Computed values

MnPt2 (Immm) was studied in hybrid DFT (HSE06) (remark: not the ground state), where its N(E) within ~0.2 eV of EF equals 0.480 states/eV per atom, its spin polarisation near the Fermi level equals -10.25 % and its max. atomic spin moment ms equals 4.380 μ_B.
Within r2SCAN+rVV10, TiTa2C2 (Immm) is found to have a N(E) within ~0.2 eV of EF of 0.446 states/eV per atom.
TaAlCo4 (F-43m) was studied in TM, where its N(E) within ~0.2 eV of EF equals 1.234 states/eV per atom.
Within r2SCAN+rVV10, Cu2CdPbS2Te2 (Fmm2) (at 2 GPa) is found to have a N(E) within ~0.2 eV of EF of 0.237 states/eV per atom.
Within DFT (r2SCAN), Ge3Si2C (I-4m2) (at 5 GPa) is found to have a N(E) within ~0.2 eV of EF of 0.023 states/eV per atom.
Sc5Ir (C2/m) was studied in DFT (r2SCAN), where its N(E) within ~0.2 eV of EF equals 1.147 states/eV per atom.
Within rMS-RPBEl, InGa2NAs2 (#44) is found to have a N(E) within ~0.2 eV of EF of 0.067 states/eV per atom.
Within HSEsol, Al5P2As2Bi (#160) ((0001) biaxial strain, ε∥ = -1.5%, ε⊥ = 0) is found to have a N(E) within ~0.2 eV of EF of 0.050 states/eV per atom, a total energy per atom referenced to zero strain of 6.155 meV/atom and a mean in-plane stress σ∥ (positive = tensile) of -2.850 GPa.
Within hybrid DFT (HSE06), tetragonal SnP is found to have a N(E) within ~0.2 eV of EF of 0.214 states/eV per atom and an average band velocity magnitude at EF of 15.59 10⁵ m/s.
WVC2 (R-3m) was studied in hybrid DFT (HSE06), where its N(E) within ~0.2 eV of EF equals 0.410 states/eV per atom and its average band velocity magnitude at EF equals 7.403 10⁵ m/s.
HfPt2Ga (#194) ((11-20) biaxial strain, ε∥ = +1.5%, ε⊥ = 0) was studied in DFT-PBEsol, where its N(E) within ~0.2 eV of EF equals 0.431 states/eV per atom, its total energy per atom referenced to zero strain equals 10.22 meV/atom and its mean in-plane stress σ∥ (positive = tensile) equals 6.220 GPa.
Within vdW-DF, TiPtRhZn (#119) (in the TiPtNiZn lattice) is found to have a N(E) within ~0.2 eV of EF of 0.431 states/eV per atom and an average band velocity magnitude at EF of 5.401 10⁵ m/s.
TiNi2 (#63) (ε_[010] = +1%, uniaxial) was studied in DFT (LDA) (remark: doubtful: the average over energy may be far from the value at the Fermi level itself, and can even change the other way), where its N(E) within ~0.2 eV of EF equals 0.895 states/eV per atom.
Within DFT (LDA), Ti3Mo5 (#115) is found to have a N(E) within ~0.2 eV of EF of 1.206 states/eV per atom.
Within DFT (r2SCAN), BaIn2Ga2 (I4/mmm) (+2.4% biaxial strain in the (110) plane) is found to have a N(E) within ~0.2 eV of EF of 0.246 states/eV per atom, a total energy per atom referenced to zero strain of 8.432 meV/atom and a mean in-plane stress σ∥ (positive = tensile) of 2.054 GPa.
V4ZnC2P (#187) (in the V4AlC2P lattice) was studied in r2SCAN+D3(BJ)-ATM, where its N(E) within ~0.2 eV of EF equals 0.466 states/eV per atom.
Within DFT-PBEsol, Ir2RhCu (#99) is found to have a N(E) within ~0.2 eV of EF of 0.723 states/eV per atom, an average band velocity magnitude at EF of 4.847 10⁵ m/s, a G_VRH of 158.2 GPa, a modulus of elasticity (Hill average) of 401.2 GPa, a C11 of 559.0 GPa and a C12 of 140.9 GPa.
BaSrFe2C6 (#225) was studied in PBEsol+SOC, where its N(E) within ~0.2 eV of EF equals 0.868 states/eV per atom, its max. atomic spin moment ms equals 0.934 μ_B and its highest atom-resolved orbital moment mL in absolute value equals 0.003 μ_B.
Within v2-sregTM, TiCu (#11) (in the TiPt lattice) is found to have a N(E) within ~0.2 eV of EF of 0.838 states/eV per atom, an average band velocity magnitude at EF of 2.848 10⁵ m/s, a spin polarisation near the Fermi level of 20.34 % and a max. atomic spin moment ms of 0.607 μ_B.
Within DFT (r2SCAN), In2Te (#12) ((001) biaxial strain, ε∥ = -4.5%, ε⊥ = 0) is found to have a N(E) within ~0.2 eV of EF of 0.316 states/eV per atom.
Within WC, L12 Pt3Ag ((001) in-plane biaxial strain of +2.4%) is found to have a N(E) within ~0.2 eV of EF of 0.935 states/eV per atom and an average band velocity magnitude at EF of 4.100 10⁵ m/s.
Within hybrid DFT (HSE06), TiNbAu (#129) is found to have a N(E) within ~0.2 eV of EF of 0.655 states/eV per atom.
Within HSE12, TiIr2Zn (P4/mmm) is found to have a N(E) within ~0.2 eV of EF of 0.096 states/eV per atom.
ZrVAs2 (#186) was studied in DFT (r2SCAN) (remark: not the ground state), where its N(E) within ~0.2 eV of EF equals 0.587 states/eV per atom, its spin polarisation near the Fermi level equals 30.74 % and its max. atomic spin moment ms equals 2.176 μ_B.
InBSb2 (P-4m2) was studied in DFT-PBEsol, where its N(E) within ~0.2 eV of EF equals 0.134 states/eV per atom, its G_VRH equals 28.01 GPa, its modulus of elasticity (Hill average) equals 73.04 GPa, its C11 equals 95.80 GPa, its C12 equals 36.93 GPa and its C13 equals 47.31 GPa.
BaAl2AuZn (#107) was studied in rev-vdW-DF2, where its N(E) within ~0.2 eV of EF equals 0.543 states/eV per atom.
Cr5Al (#123) was studied in DFT (LDA), where its N(E) within ~0.2 eV of EF equals 1.377 states/eV per atom and its max. atomic spin moment ms equals 0.000 μ_B.
Within DFT-PBEsol, NdOs2Al2B (#123) (remark: doubtful) is found to have a N(E) within ~0.2 eV of EF of 1.589 states/eV per atom and a max. atomic spin moment ms of 3.156 μ_B.
Pt2Ge3SeTe4 (#44) was studied in hybrid DFT (HSE06), where its N(E) within ~0.2 eV of EF equals 0.311 states/eV per atom.
PdNiSn4 (#123) (in the PdAuSn4 lattice) was studied in hybrid DFT (HSE06), where its N(E) within ~0.2 eV of EF equals 0.375 states/eV per atom.
PtCd (#129) was studied in HISS+SOC, where its N(E) within ~0.2 eV of EF equals 0.341 states/eV per atom.
Within DFT (r2SCAN), Si (#189) is found to have a N(E) within ~0.2 eV of EF of 0.422 states/eV per atom.